Simulation summary

Compound	Space group	Functional	Result
PbCoBr₄	Cmcm, No. 63	r2SCAN+U+rVV10	effective mass of electrons along the crystallographic c axis 9.1 m_0; electron effective mass along the b axis 16 m_0; a-axis electron effective mass 21 m_0
potassium trithiostannate	P1̄, No. 2	r2SCAN+rVV10	electron effective mass at 17° from [011̄] 0.44 m_0; electron effective mass at 21° from [11̄1̄] 0.51 m_0; electron effective mass me* at 20° from a 0.57 m_0
RhMoO₄	I4₁md, No. 109	r2SCAN+U	electron effective mass in the ab plane 1.2 m_0; effective mass of electrons along the crystallographic c axis 6.9 m_0
Th(NO3)2(OH)2·2H2O	C2/c	r2SCAN+rVV10	electron effective mass along the b axis 4.6 m_0; electron mass 2° off the ab-plane normal 5.5 m_0; electron effective mass me* at 2° from a 14 m_0
TlFeScCl₆	C2, No. 5	r2SCAN+U+rVV10	electron effective mass at 2° from [101] 4.2 m_0; electron effective mass along the b axis 22 m_0; electron effective mass along [101̄] 29 m_0
CsLiYCl₅	C2/c, No. 15	r2SCAN+rVV10	effective mass of electrons along the crystallographic c axis 0.72 m_0; electron effective mass perpendicular to the bc plane 14 m_0; electron effective mass along the b axis 39 m_0
calcium oxalate	Pmna, No. 53	DFT (r2SCAN)	a-axis electron effective mass 3.9 m_0; effective mass of electrons along the crystallographic c axis 5.5 m_0; electron effective mass along the b axis 6.1 m_0
LiNiPtO4	Imma	r2SCAN+U	a-axis electron effective mass 0.77 m_0; electron effective mass along the b axis 1.9 m_0; effective mass of electrons along the crystallographic c axis 14 m_0
KFeSe₂	C2/c, No. 15	r2SCAN+rVV10	electron effective mass at 3° from the c axis 2.2 m_0; effective electron mass at 3° to the a* axis 8.4 m_0; electron effective mass along the b axis 9.2 m_0
Tl₂Se₂O₅	P1, No. 1	DFT (r2SCAN)	electron effective mass at 17° from [101̄] 0.64 m_0; electron effective mass at 16° from [101] 1.4 m_0; electron effective mass at 15° from the normal to the ac plane 4.5 m_0
Ba₈In₆O₁₇	C2/m, No. 12	DFT (r2SCAN)	electron effective mass along [101̄] 0.38 m_0; electron effective mass along the b axis 0.41 m_0; electron effective mass along [101] 0.53 m_0
BaAl₄Te₇	Pmn2₁, No. 31	r2SCAN+rVV10	a-axis electron effective mass 0.17 m_0; effective mass of electrons along the crystallographic c axis 0.92 m_0; electron effective mass along the b axis 2.0 m_0